According to r²SCAN, ordered Cd0.4Zn0.6S(100) surface [C2, no. 5] (17.6 Å thick layer) has a specific surface energy of 0.92 J m⁻².
At the r²SCAN level, the (11-20) surface of Sr2AuN [R-3m] (7.6 Å film) shows an ionization energy of 2.69 eV.